Calculated properties

PET-MAD-S 1.6 (machine-learned potential) gives Ag3Au3Sn4Sb4 (space group P-1) an elastic-constant Debye temperature TD of 149.5 K.

MACE-MPA-0 (machine-learned potential) predicts that VMoCu₁₀ (space group C2/m) has an elastic-constant Debye temperature TD of 331.1 K.